DFT results

Formula & Case & Functional & Remark & Result \\
\hline
a free-standing (010) film of 6 cation layers cut from polar orthorhombic (Pca21) Hf0.5Zr0.5O2 & polar axis c, Hf and Zr in alternate planes, 2×1 cell, bare, doped with 2 La for Hf and 1 O vacancy per 53 Å² cell, dopants in the middle layers & PBEsol on r2SCAN+rVV10 geometries & not checked against measurements; the doped film is only metastable & La solution energy with hexagonal La$_2$O$_3$ as reactant and monoclinic HfO$_2$ as product -0.030 eV per La; absolute change in vacuum-level offset upon doping 0.59 eV \\
m-HfO$_2$ ($\bar{1}$11) slab in vacuum (P21/c, 6 cation layers) & 2×1 cell, bare, doped with 2 La for Hf and 1 O vacancy per 87 Å² cell, dopants in the outermost cation layer & r2SCAN+rVV10 & not checked against measurements & La solution energy with hexagonal La$_2$O$_3$ as reactant and monoclinic HfO$_2$ as product -0.742 eV per La; ΔE$_{vac}$(doped) − ΔE$_{vac}$(undoped) with ΔE$_{vac}$ taken as dopant-side face minus far face -0.85 eV \\
m-ZrO$_2$ (111) slab in vacuum (P21/c, 6 cation layers) & bare, doped with 2 La for Zr and 1 O vacancy per 49 Å² cell, dopants in the outermost cation layer & one-shot HSE06 on r2SCAN+rVV10 orbitals and geometries & not checked against measurements & La solution energy with hexagonal La$_2$O$_3$ as reactant and monoclinic ZrO$_2$ as product -0.789 eV per La \\